Relaxed structures from a DFT study of Cd on Al's site at the threading screw (c-type) dislocation in AlN (P63mc)

They can include metastable forms and reference structures, such as a clean host or a free molecule. Learned potentials proposed many of the starting structures, and made any amorphous part.

The defect in the dipole's cell (Al335CdN336, net moment 1 μB), relaxed in r2SCAN:
672
Lattice="17.0646 -18.8737 2.4891 20.2065 18.8737 -2.4891 0 0 9.9566" pbc="T T T"
N 26.648 11.684 -1.41
N 15.869 14.314 -1.36
N 17.388 11.666 -1.342
N 20.466 11.691 -1.204
N 23.558 11.694 -1.23
N 18.918 14.403 -1.091
Al 14.233 9.89 -1.039
N 22.013 14.403 -1.038
Al 26.672 9.882 -0.867
Al 15.802 7.224 -0.834
Al 17.356 9.88 -0.774
Al 15.806 12.536 -0.841
N 20.453 17.105 -0.771
Al 18.901 7.189 -0.654
Al 25.113 7.194 -0.745
Al 20.456 9.885 -0.656
Al 23.562 9.888 -0.688
Al 25.122 12.578 -0.668
Al 17.346 4.505 -0.564
Al 22.008 7.189 -0.624
Al 18.904 12.579 -0.624
Al 22.012 12.582 -0.568
Al 20.451 4.496 -0.474
Al 23.566 4.492 -0.527
Al 17.339 15.25 -0.5
Al 20.458 15.272 -0.373
Al 22.007 1.806 -0.234
N 34.387 1.804 -0.187
N 4.915 4.507 -0.101
Al 1.81 0.883 0.112
Al 4.904 0.883 0.101
N 31.255 1.839 0.116
N 7.98 4.616 0.096
Al 14.112 -0.919 0.196
Al 26.532 -0.946 0.244
Al 35.976 0.876 0.181
N 9.336 2.078 0.176
Al 7.944 0.928 0.254
Al 32.813 0.859 0.326
N 32.85 4.523 0.254
N 9.597 7.206 0.393
Al 15.765 -3.577 0.492
Al 25.067 -3.604 0.495
Al 6.457 3.597 0.485
N 11.152 9.886 0.526
N 11.067 -4.5 0.606
N 29.775 -4.522 0.614
N 11.159 4.506 0.583
Al 29.626 -1.518 0.685
Al 11.066 1.504 0.673
N 29.724 4.505 0.705
N 12.711 7.206 0.749
Al 12.665 -3.525 0.827
Al 7.98 6.351 0.804
Al 26.594 -6.357 0.865
Al 28.061 -3.796 0.888
Al 31.331 3.543 0.945
Al 9.45 3.776 0.881
N 28.192 7.192 0.891
N 14.262 9.899 0.862
N 12.873 1.965 1.034
N 26.636 9.878 1.033
N 7.982 -4.485 1.063
N 31.435 -1.971 1.123
N 26.611 4.502 1.124
N 14.281 4.556 1.089
N 15.818 7.212 1.067
N 17.369 9.895 1.125
N 15.828 12.588 1.053
Al 11.133 -6.282 1.186
Al 29.734 -6.307 1.241
N 9.566 -1.734 1.23
N 28.166 1.793 1.238
Al 11.119 6.308 1.159
N 18.903 7.181 1.246
N 25.081 7.192 1.152
N 20.455 9.895 1.245
N 23.544 9.897 1.212
N 25.096 12.596 1.234
Al 9.575 -8.987 1.33
N 17.344 4.475 1.336
Al 29.786 6.287 1.299
N 21.995 7.184 1.277
Al 12.674 9.002 1.302
N 18.914 12.608 1.275
N 22.004 12.602 1.332
N 4.907 -4.476 1.355
N 20.44 4.473 1.428
N 23.538 4.477 1.375
Al 14.227 11.695 1.447
N 17.36 15.324 1.394
Al 9.568 -3.615 1.517
N 6.434 -1.774 1.537
Al 28.224 8.983 1.476
N 20.459 15.304 1.525
Al 8.02 -6.298 1.559
Al 31.327 -3.723 1.587
N 15.766 1.75 1.573
N 25.058 1.778 1.554
Al 28.2 3.645 1.578
Al 12.704 3.686 1.553
Al 14.237 6.348 1.565
Al 26.658 6.307 1.644
Al 15.789 9.009 1.609
N 3.355 -1.77 1.683
N 34.381 -1.76 1.681
N 18.874 1.769 1.661
N 21.977 1.771 1.667
Al 25.106 8.986 1.722
Al 17.347 11.685 1.739
Al 26.656 11.652 1.673
Al 15.753 14.389 1.715
Al 17.334 6.298 1.805
Al 18.896 8.987 1.794
Al 22.002 8.988 1.834
Al 23.559 11.683 1.848
Al 6.473 -3.609 1.925
Al 15.77 3.609 1.907
Al 20.444 6.291 1.907
Al 23.552 6.294 1.858
Al 20.451 11.685 1.872
N 17.293 -0.929 1.984
N 20.407 -0.924 1.969
N 23.491 -0.931 1.993
N 1.8 0.923 2.012
N 4.904 0.93 2.007
Al 25.102 3.609 1.955
Al 18.889 14.382 1.985
Al 22.008 14.376 2.039
Al 3.363 -3.602 2.088
N 14.089 -0.975 2.115
N 26.486 -0.942 2.099
Al 29.38 0.84 2.147
N 7.949 0.943 2.12
N 35.952 0.923 2.074
Al 18.881 3.601 2.067
Al 21.991 3.6 2.081
Al 7.886 -0.884 2.231
Al 10.671 -0.709 2.209
Al 14.134 0.949 2.183
Al 26.528 0.882 2.231
N 18.87 -14.376 2.348
N 18.864 -3.611 2.252
N 21.975 -3.616 2.263
Al 32.702 -1.059 2.31
Al 4.898 -0.911 2.348
N 29.39 -0.887 2.331
Al 17.311 0.911 2.329
Al 23.518 0.907 2.34
N 32.75 0.89 2.294
Al 20.461 17.067 2.299
N 20.424 -6.297 2.432
N 15.748 -3.617 2.388
N 25.082 -3.629 2.402
Al 1.804 -0.911 2.396
Al 35.952 -0.919 2.409
Al 20.423 0.91 2.357
N 10.979 1.008 2.439
N 6.474 3.623 2.391
N 15.751 -14.374 2.456
N 17.317 -11.687 2.528
N 20.426 -11.68 2.49
N 18.872 -8.99 2.522
N 21.977 -8.981 2.548
N 17.316 -6.298 2.492
N 23.537 -6.309 2.52
N 23.521 -11.648 2.602
N 15.768 -8.999 2.641
N 14.207 -11.67 2.713
N 25.096 -8.999 2.723
N 14.208 -6.337 2.695
N 12.636 -3.679 2.732
N 28.166 -3.695 2.745
Al 15.735 -1.766 2.724
Al 18.858 -1.781 2.657
Al 21.953 -1.785 2.667
Al 3.356 1.781 2.69
N 9.554 3.702 2.74
N 8.025 6.33 2.704
N 26.639 -6.333 2.764
Al 25.007 -1.794 2.778
Al 34.401 1.749 2.848
Al 6.438 1.787 2.781
N 31.302 3.665 2.848
Al 17.324 -15.296 2.902
Al 20.425 -15.295 2.868
N 12.645 -8.989 2.898
Al 20.42 -4.48 2.904
Al 18.878 -12.597 3.045
N 11.084 -11.675 3.016
Al 17.323 -4.478 2.964
Al 23.519 -4.491 2.98
Al 27.997 -1.839 2.977
Al 9.493 1.857 3.048
Al 4.909 4.486 2.974
Al 14.22 -15.298 3.087
Al 21.971 -12.587 3.083
Al 20.426 -9.888 3.109
Al 18.878 -7.184 3.07
Al 21.971 -7.18 3.09
N 11.086 -6.301 3.087
N 29.766 -6.299 3.142
N 11.16 6.284 3.059
Al 15.778 -12.595 3.157
Al 17.334 -9.897 3.153
Al 23.512 -9.871 3.217
N 9.537 -8.988 3.228
Al 15.79 -7.202 3.198
Al 14.241 -4.536 3.178
Al 7.978 4.527 3.227
N 29.741 6.295 3.202
N 12.713 8.981 3.202
Al 14.234 -9.885 3.34
Al 25.065 -7.201 3.262
Al 26.598 -4.525 3.251
Al 12.724 -1.956 3.317
Al 32.9 4.532 3.293
N 14.27 11.69 3.345
Al 12.68 -12.576 3.408
N 9.426 -3.723 3.387
N 31.33 -3.656 3.427
N 28.195 8.988 3.376
Al 26.632 -9.877 3.462
Al 12.681 -7.199 3.486
N 7.96 -6.329 3.46
Al 31.391 1.943 3.453
N 12.671 3.529 3.45
N 28.082 3.715 3.457
N 14.251 6.278 3.46
N 26.612 6.329 3.545
Al 9.567 7.199 3.465
N 15.811 8.984 3.507
Al 11.126 -9.892 3.638
Al 28.181 -7.191 3.562
N 25.084 8.995 3.622
Al 11.128 9.9 3.606
N 17.375 11.685 3.634
N 26.64 11.67 3.574
N 15.851 14.404 3.608
Al 11.102 -4.513 3.672
Al 29.727 -4.503 3.714
Al 11.076 4.504 3.681
N 17.349 6.272 3.703
N 18.909 8.977 3.693
N 22.001 8.984 3.735
N 23.554 11.698 3.748
Al 9.569 -7.207 3.846
N 6.432 -3.575 3.834
N 10.963 -1.367 3.803
N 29.633 1.348 3.848
N 15.786 3.565 3.798
Al 29.754 4.502 3.771
N 20.446 6.273 3.806
N 23.536 6.278 3.761
Al 12.665 7.199 3.838
N 20.463 11.691 3.773
N 25.072 3.576 3.864
Al 14.228 9.898 3.939
N 18.926 14.398 3.886
N 22.02 14.403 3.94
N 3.345 -3.572 3.987
N 18.884 3.574 3.965
N 21.981 3.572 3.98
Al 28.219 7.201 3.96
N 7.906 -0.866 4.077
N 14.124 0.868 4.097
N 26.547 0.861 4.088
Al 14.198 4.493 4.143
Al 15.777 7.197 4.143
Al 26.664 9.876 4.115
Al 15.795 12.587 4.109
Al 7.971 -4.594 4.18
Al 9.289 -2.054 4.209
N 4.886 -0.876 4.247
N 17.306 0.878 4.222
N 23.513 0.874 4.24
Al 27.944 2.025 4.248
Al 26.612 4.583 4.236
Al 25.091 7.216 4.236
Al 17.342 9.886 4.198
N 20.493 17.106 4.201
Cd 30.557 -1.558 4.264
N 1.804 -0.877 4.294
N 35.979 -0.866 4.3
N 32.868 -0.721 4.274
N 20.421 0.88 4.256
Al 12.457 1.768 4.251
Al 18.886 7.189 4.322
Al 20.449 9.886 4.322
Al 23.554 9.895 4.291
Al 25.122 12.581 4.311
Al 4.906 -4.504 4.434
Al 17.313 4.496 4.411
Al 21.995 7.193 4.355
Al 18.903 12.578 4.354
Al 22.011 12.584 4.41
Al 20.432 4.497 4.504
Al 23.538 4.5 4.454
Al 17.366 15.267 4.469
N 15.802 -1.823 4.619
N 18.887 -1.811 4.555
N 21.996 -1.813 4.568
N 3.384 1.81 4.59
Al 15.706 1.806 4.593
Al 20.47 15.272 4.6
Al 6.437 -1.808 4.674
N 25.124 -1.814 4.681
Al 34.409 -1.795 4.71
N 6.52 1.81 4.682
Al 18.86 1.808 4.731
Al 21.974 1.806 4.748
Al 25.066 1.803 4.677
N 34.458 1.843 4.744
N 17.314 -15.266 4.801
N 20.428 -15.263 4.769
N 20.437 -4.5 4.805
Al 3.355 -1.809 4.767
N 18.877 -12.58 4.945
N 17.329 -4.507 4.863
N 23.558 -4.505 4.883
N 28.261 -1.869 4.856
N 9.699 1.859 4.904
N 4.94 4.498 4.877
N 14.194 -15.275 4.98
N 21.986 -12.571 4.984
N 20.434 -9.885 5.01
N 18.882 -7.196 4.97
N 21.992 -7.189 4.99
Al 20.437 -0.884 5.048
N 15.762 -12.58 5.056
N 17.328 -9.898 5.053
N 23.542 -9.875 5.116
N 15.787 -7.227 5.097
N 14.265 -4.615 5.074
N 26.68 -4.521 5.143
Al 17.344 -0.881 5.057
Al 23.546 -0.883 5.082
Al 1.829 0.884 5.089
Al 4.94 0.881 5.09
Al 36.007 0.889 5.149
N 8.058 4.516 5.117
Al 17.316 -17.096 5.21
N 14.212 -9.878 5.238
N 25.107 -7.203 5.159
N 12.912 -2.074 5.15
Al 14.305 -0.924 5.223
Al 26.727 -0.915 5.181
Al 8.131 0.924 5.184
N 32.914 4.614 5.192
N 12.656 -12.543 5.299
Al 18.887 -3.578 5.332
Al 21.989 -3.582 5.34
N 31.546 2.075 5.287
Al 18.877 -14.396 5.426
N 26.67 -9.883 5.361
N 12.65 -7.206 5.388
Al 32.966 0.963 5.395
N 9.611 7.195 5.362
Al 15.774 -14.4 5.531
N 11.094 -9.889 5.538
N 28.241 -7.19 5.461
Al 20.433 -6.277 5.511
Al 15.791 -3.594 5.454
Al 25.096 -3.586 5.488
Al 6.481 3.581 5.479
N 11.157 9.882 5.504
Al 17.334 -11.698 5.606
Al 20.428 -11.688 5.568
Al 18.884 -8.986 5.6
Al 21.976 -8.976 5.629
Al 17.34 -6.285 5.566
Al 23.536 -6.281 5.603
N 11.09 -4.503 5.57
N 29.829 -4.457 5.626
N 11.179 4.504 5.574
Al 23.514 -11.669 5.69
Al 15.798 -9.001 5.721
N 9.54 -7.201 5.746
Al 11.186 -1.496 5.653
N 29.736 4.499 5.677
N 12.707 7.193 5.734
Al 14.24 -11.674 5.786
Al 25.081 -8.986 5.802
Al 14.269 -6.347 5.789
Al 26.64 -6.293 5.837
Al 28.197 -3.531 5.815
Al 29.819 1.513 5.754
Al 9.582 3.532 5.802
Al 8.02 6.296 5.774
N 14.263 9.884 5.838
Al 12.8 -3.77 5.861
N 28.189 7.207 5.861
Al 12.681 -8.994 5.976
N 9.377 -1.96 6.021
Al 31.447 3.776 5.991
N 14.268 4.488 6.025
N 15.812 7.189 6.039
N 26.647 9.9 6.015
N 15.853 12.539 6.008
Al 11.128 -11.681 6.101
N 7.97 -4.551 6.084
N 28.01 1.949 6.071
N 26.606 4.551 6.141
Al 11.117 6.288 6.149
N 25.079 7.211 6.136
N 17.373 9.873 6.097
Al 11.132 -6.301 6.152
Al 29.748 -6.254 6.224
N 12.682 1.74 6.193
N 18.905 7.176 6.223
N 20.458 9.891 6.223
N 23.547 9.904 6.192
N 25.108 12.607 6.21
Al 9.576 -8.992 6.306
N 4.908 -4.47 6.334
N 17.344 4.477 6.314
Al 29.778 6.305 6.267
N 21.997 7.184 6.256
Al 12.677 8.991 6.28
N 18.924 12.595 6.256
N 22.012 12.603 6.31
N 20.445 4.472 6.405
N 23.541 4.473 6.354
Al 14.241 11.674 6.417
N 17.396 15.3 6.374
Al 9.547 -3.678 6.543
Al 31.359 -3.544 6.536
N 31.506 -1.633 6.451
N 15.814 1.777 6.497
Al 12.682 3.621 6.481
Al 14.231 6.303 6.519
Al 28.23 8.997 6.455
N 20.479 15.301 6.5
Al 8.014 -6.34 6.562
N 34.509 -1.765 6.604
N 6.486 -1.746 6.57
N 25.105 1.745 6.577
N 18.893 1.771 6.633
N 21.997 1.767 6.65
Al 28.179 3.677 6.607
Al 26.656 6.34 6.641
Al 15.789 8.99 6.581
N 3.38 -1.767 6.668
Al 25.111 9.003 6.704
Al 17.365 11.652 6.715
Al 26.68 11.686 6.651
Al 15.857 14.275 6.709
Al 17.336 6.296 6.782
Al 23.556 6.294 6.837
Al 18.902 8.978 6.771
Al 22.008 8.988 6.812
Al 23.57 11.69 6.826
Al 6.481 -3.604 6.904
N 20.443 -0.924 6.948
Al 15.777 3.612 6.884
Al 25.11 3.601 6.932
Al 20.448 6.289 6.885
Al 20.462 11.68 6.851
N 17.342 -0.928 6.962
N 23.561 -0.933 6.976
N 1.83 0.925 6.99
N 4.95 0.932 6.985
Al 18.887 3.602 7.041
Al 18.92 14.368 6.964
Al 22.026 14.377 7.017
N 17.336 -17.059 7.109
Al 3.371 -3.599 7.069
N 26.768 -0.984 7.102
N 14.3 -0.938 7.087
N 35.999 0.933 7.055
N 8.156 0.978 7.105
Al 21.998 3.597 7.061
N 18.883 -3.611 7.232
N 21.995 -3.616 7.239
Al 8.119 -0.944 7.175
Al 11.572 0.725 7.177
Al 14.36 0.89 7.194
Al 26.719 0.927 7.19
N 18.885 -14.375 7.326
Al 4.941 -0.908 7.33
Al 33.069 -0.872 7.333
Al 17.35 0.913 7.303
Al 20.443 0.909 7.336
Al 23.554 0.905 7.325
N 32.952 0.967 7.254
Al 20.489 17.06 7.287
N 15.776 -14.359 7.431
N 20.435 -6.299 7.411
N 15.773 -3.619 7.359
N 25.113 -3.627 7.382
N 11.275 -0.992 7.412
Al 1.835 -0.909 7.376
Al 36.029 -0.91 7.393
Al 30.364 -0.589 7.368
N 6.496 3.618 7.375
N 17.329 -11.681 7.506
N 20.438 -11.684 7.469
N 18.88 -8.99 7.5
N 21.989 -8.989 7.528
N 17.327 -6.3 7.467
N 23.548 -6.305 7.502
N 23.547 -11.678 7.586
N 15.778 -8.989 7.62
Al 18.89 -1.781 7.638
Al 21.993 -1.786 7.641
N 29.896 1.098 7.575
N 14.229 -11.641 7.686
N 25.103 -9.005 7.698
N 14.225 -6.323 7.689
N 26.658 -6.342 7.726
N 12.695 -3.694 7.72
N 28.231 -3.683 7.721
Al 15.81 -1.783 7.745
Al 25.118 -1.779 7.714
Al 3.386 1.783 7.665
Al 6.51 1.769 7.716
N 9.61 3.683 7.708
N 8.037 6.337 7.666
Al 20.441 -15.295 7.846
Al 17.34 -15.291 7.879
N 12.649 -8.98 7.876
Al 17.339 -4.483 7.939
Al 20.435 -4.48 7.882
Al 34.479 1.802 7.868
N 31.35 3.719 7.858
Al 18.887 -12.595 8.023
N 11.092 -11.663 8.003
Al 18.886 -7.185 8.048
Al 23.537 -4.483 7.962
Al 12.755 -1.847 8.019
Al 4.922 4.479 7.956
Al 14.247 -15.265 8.051
Al 15.79 -12.581 8.131
Al 21.984 -12.595 8.065
Al 17.341 -9.893 8.132
Al 20.433 -9.89 8.088
Al 21.98 -7.183 8.068
N 11.091 -6.276 8.053
N 29.785 -6.305 8.123
N 11.164 6.302 8.05
Al 23.526 -9.888 8.193
N 9.541 -8.969 8.207
Al 15.802 -7.196 8.185
Al 25.077 -7.204 8.231
Al 14.271 -4.519 8.205
Al 26.627 -4.536 8.186
Al 31.419 1.895 8.198
Al 8.006 4.538 8.156
N 29.741 6.292 8.167
N 12.714 8.986 8.18
Al 14.244 -9.866 8.32
Al 28.154 -1.953 8.286
Al 9.521 1.961 8.298
Al 32.935 4.542 8.323
N 14.273 11.674 8.32
Al 12.715 -12.522 8.391
Al 26.636 -9.888 8.437
N 31.458 -3.725 8.42
N 9.58 -3.52 8.441
N 12.823 3.726 8.352
N 14.292 6.331 8.42
Al 9.567 7.198 8.447
N 28.198 8.983 8.354
Al 12.684 -7.188 8.459
Al 28.19 -7.194 8.537
N 8 -6.27 8.457
N 28.211 3.551 8.504
N 26.646 6.284 8.536
N 15.824 8.995 8.482
Al 11.128 -9.877 8.619
Al 11.147 4.516 8.639
N 25.097 8.984 8.602
Al 11.121 9.883 8.584
Al 11.175 -4.494 8.669
Al 29.778 -4.514 8.675
N 17.363 6.279 8.685
N 23.55 6.271 8.736
N 18.92 8.973 8.672
N 22.007 8.981 8.713
Al 9.587 -7.187 8.837
N 6.464 -3.56 8.795
N 29.903 -1.381 8.834
N 11.283 1.376 8.777
N 15.818 3.578 8.794
N 25.1 3.563 8.825
Al 29.81 4.513 8.769
N 20.458 6.272 8.785
Al 12.681 7.209 8.805
N 18.906 3.574 8.941
Al 28.231 7.194 8.949
N 3.366 -3.571 8.967
N 14.34 0.871 9.042
N 22.001 3.572 8.96
Al 8.053 -4.485 9.137
N 8.127 -0.863 9.09
N 26.727 0.856 9.101
Al 14.28 4.597 9.141
Al 9.796 -1.762 9.248
N 4.943 -0.875 9.223
N 32.991 -0.873 9.185
N 17.363 0.878 9.202
N 20.449 0.88 9.235
N 23.56 0.874 9.219
Al 12.959 2.059 9.178
Al 26.676 4.499 9.197
Al 31.591 -2.064 9.259
N 1.828 -0.88 9.275
N 36.01 -0.881 9.294
Al 28.36 1.787 9.257
Al 4.938 -4.492 9.41
N 18.856 -1.809 9.538
N 21.962 -1.816 9.538
Al 6.545 -1.801 9.589
N 15.722 -1.807 9.647
N 25.034 -1.838 9.603
N 3.356 1.811 9.564
N 6.443 1.825 9.612
Al 15.813 1.811 9.634
Al 25.153 1.8 9.609
N 20.442 -15.262 9.745
Al 3.393 -1.807 9.739
Al 34.466 -1.825 9.736
Al 18.898 1.81 9.717
N 17.33 -15.259 9.78
N 17.302 -4.498 9.842
N 20.42 -4.5 9.782
N 18.88 -12.576 9.923
N 18.87 -7.191 9.949
N 23.529 -4.515 9.861
N 12.539 -1.854 9.877
N 14.224 -15.242 9.957
N 15.77 -12.565 10.033
N 21.989 -12.578 9.964
N 17.322 -9.885 10.032
N 20.43 -9.885 9.988
N 21.979 -7.193 9.967
Al 17.305 -0.878 10.046
Al 20.415 -0.884 10.025
Al 23.503 -0.889 10.046
N 23.533 -9.885 10.09
N 15.763 -7.195 10.082
N 25.078 -7.238 10.13
N 26.588 -4.635 10.08
N 14.185 -4.513 10.096
N 27.911 -2.108 10.112
Al 17.348 -17.088 10.191
N 14.21 -9.868 10.218
N 12.671 -12.537 10.29
N 26.664 -9.89 10.339
Al 18.869 -3.577 10.309
Al 21.97 -3.582 10.318
Al 18.889 -14.392 10.404
N 12.636 -7.194 10.357
N 28.219 -7.214 10.441
Al 15.794 -14.38 10.511
Al 20.43 -11.688 10.546
N 11.093 -9.883 10.516
Al 17.328 -6.276 10.549
Al 20.424 -6.277 10.489
Al 17.338 -11.687 10.585
Al 18.88 -8.981 10.579
Al 21.972 -8.979 10.604
Al 23.522 -6.291 10.575
Al 23.518 -11.675 10.66
Al 15.789 -8.981 10.701
N 9.543 -7.192 10.733
Al 14.248 -11.663 10.773
Al 25.068 -9.005 10.778
Al 14.228 -6.291 10.761
Al 12.679 -8.981 10.954
Al 11.13 -11.676 11.074
N 17.31 -17.064 12.091
